compound & system & functional & remark & result \\
\hline
otherwise clean Ge(001)-2×1 & reaction AsH* → As* + H* (decomposition of an adsorbed fragment; the group's H moves to a surface Ge atom that is three or more bonds from its site) bridging neighbouring atoms of two dimers in one row (Ge and Ge), 2.56 nm² cell & RPBE//r2SCAN+rVV10 & r2SCAN+rVV10 missed its lab check on barriers; a spin crossing wasn't calculated; its electronic state is in doubt; other bonds change too; the surface rearranged as it relaxed & activation barrier 1.21 eV; reverse activation barrier Ea(rev) 1.40 eV \\
α-quartz SiO2(10-10) at 7.6 vicinal silanol groups/nm² & etch step (*O)3Si(OH) + HF(g) + H2O(g) → (*O)3SiF + H2O(g) + H2O(g) (HF replacing OH, with H2O as the proton's relay), A_cell = 1.31 nm² & rev-vdW-DF2//r2SCAN+rVV10 & r2SCAN+rVV10 missed its lab check on barriers; the saddle may be that of another motion & Ea (from the adsorbed state) 1.26 eV; TS energy relative to isolated reactants -0.08 eV; Ea,rev (from adsorbed products) 1.20 eV; overall activation energy (maximum energy rise from any state to any later state, desorption included) 1.42 eV \\
bare Si(100)-p(2×2) with buckled dimers & reaction SiH2(NHtBu)2 → SiH2(NHtBu)* + NHtBu* (dissociative adsorption), A_cell = 1.18 nm² & RPBE//r2SCAN+rVV10 & r2SCAN+rVV10 missed its lab check on barriers; crowded by its periodic images & activation energy Ea measured from the adsorbed state -0.17 eV; TS energy relative to isolated reactants 0.24 eV; reverse activation barrier Ea,r 1.20 eV; effective barrier (largest climb from any state to a later one along the reaction path) 0.40 eV \\
otherwise H-covered 4H-SiC(000-1) & reaction H2O(g) → OH* + H* (dissociative adsorption) at two neighbouring top atoms (bare C and bare C), 0.98 nm² cell & r2SCAN+rVV10 & this method missed its lab check on barriers; a lower path may exist; a spin crossing wasn't calculated & Ea from the adsorbed state 0.79 eV; ETS relative to separated reactants 0.47 eV; reverse activation barrier Ea(rev) 3.17 eV \\
bare α-Al2O3(1-102) & etch step CH3Cl(g) → CH3 (on 1 O) + Cl (on 1 Al) (CH3Cl breaking its C-Cl bond), 1.22 nm² cell & RPBE//r2SCAN+rVV10 & not checked against measurements & Ea (from the adsorbed state) 1.62 eV; TS energy relative to isolated reactants 1.60 eV; backward barrier 1.95 eV \\
SnO2(110) (rutile, P4_2/mnm, clean surface) & etch step *OH + *OH → *O + H2O(g) (H2O forming from OH and a neighbouring OH; once the site has reacted with 2 HF), A_cell = 1.29 nm² & HSE06-D3(BJ)//r2SCAN+rVV10 & not checked against measurements; sensitive to the slab's thickness; the initial surface may have a lower form & energy barrier 2.33 eV; Ea,rev (from adsorbed products) 0.80 eV \\
β-Si3N4(0001) with 6.0 × 10¹⁴ Si-H and 6.0 × 10¹⁴ NH cm⁻² & etch step (*N)2(*NH)SiH + HF(g) + HF(g) → (*N)(*NH)SiHF + *NH + HF(g) (HF breaking the Si-N back bond (to *N), with a second HF as the proton's relay), A_cell = 1.50 nm² & HSE06-D3(BJ)//r2SCAN+rVV10 & r2SCAN+rVV10 missed its lab check on barriers & Ea (from the adsorbed state) 0.90 eV; TS energy relative to isolated reactants -0.04 eV; Ea,rev (from adsorbed products) 0.26 eV \\